Simulation summary

According to a mean-field microkinetic model on optB88-vdW//rev-vdW-DF2 (worse than guessing on published processes), thermal ALD of Ru on Ru(0001) from Ru(CH2CHCHCH2)(PhEt), then O2, then CH3OH (doses: 10 Pa for 2 s then 100 Pa for 10 s then 100 Pa for 10 s, with 5 s purges, PhEt: ethylbenzene) (remark: this model missed its lab check; the precursor already loosens a ligand as it lands; the model has no sink for the precursor's carbon, so any that stays limits growth; self-limited growth; may be a numerical spike) has a net growth per cycle of ruthenium at a deposition temperature of 300 °C of 2.1 atoms/nm².